- GaAs (F-43m), Li interstitial at the Ga core of the perfect 60° dislocation, Burgers vector 1/2⟨110⟩, line along ⟨110⟩, glide plane (111), core structure: glide set, with a 5/7 ring and a single period, one defect per 16.0 Å of line: r2SCAN meta-GGA (remark: this method missed its lab check in Si; includes the potential of a charged line, which depends on the cell) defect–dislocation interaction energy, attraction counted as positive, Fermi energy 0.16 eV above the valence band edge 0.05 eV, defect–dislocation interaction energy, attraction counted as positive, Fermi energy 0.72 eV above the valence band edge 0.38 eV
- SiC (P63mc), Na_i at the Si-terminated core of the 90° Shockley partial of a basal-plane dislocation, 4H polytype, Burgers vector 1/3⟨1-100⟩, line along ⟨11-20⟩, glide plane (0001), core structure: glide set, with the single-period reconstruction, one defect per 12.3 Å of line: r2SCAN meta-GGA (remark: this method missed its lab check in Si; the clean core has a lower form, which was corrected for) defect–dislocation interaction energy, attraction counted as positive, Fermi energy 0.51 eV above the valence band edge 1.93 eV, defect–dislocation interaction energy, attraction counted as positive, Fermi energy 2.07 eV above the valence band edge 1.94 eV